Simulation summary

SrTi2V2O9 (P1)
functional: PBE+U
largest on-site spin moment: 1.020 Bohr magnetons

Rb2CuCrI6 (P-3m1)
functional: r2SCAN
largest on-site spin moment: 3.240 Bohr magnetons

RbPuCO5 (P63/mmc)
functional: mBEEF
largest on-site spin moment: 3.268 Bohr magnetons

K2NaUI6 (Fm-3m)
functional: PBEsol+U
largest on-site spin moment: 2.814 Bohr magnetons

RbCeS2 (R-3m), +4.5% [11-20]/[0001] shear strain
functional: r2SCAN
largest on-site spin moment: 0.990 Bohr magnetons
E(ε) − E(0): 4.424 meV atom⁻¹
shearing stress (τ): 1.049 GPa

hexagonal Gd2O3 (P-3m1), +0.5% biaxial strain in the (10-10) plane
functional: PBEsol
largest on-site spin moment: 6.778 Bohr magnetons
E(ε) − E(0): 0.217 meV atom⁻¹
avg. in-plane stress (+ = tension): 0.652 GPa

Hf2VS4Te2 (Cm)
functional: HSE03
largest on-site spin moment: 1.780 Bohr magnetons

CoO (P63mc)
functional: AM05
remark: not the ground state
largest on-site spin moment: 0.879 Bohr magnetons
experiment: CoO (Fm-3m): ordered moment 3.8 μB (for Co, bulk)

CmS2 (P21/m)
functional: LDA
largest on-site spin moment: 6.607 Bohr magnetons

RuGe3O8 (Immm)
functional: LDA
largest on-site spin moment: 1.004 Bohr magnetons

NdZnPO (R-3m)
functional: BEEF-vdW
largest on-site spin moment: 2.878 Bohr magnetons

BaMoV2O8 (P-3m1)
functional: HSE12
largest on-site spin moment: 1.563 Bohr magnetons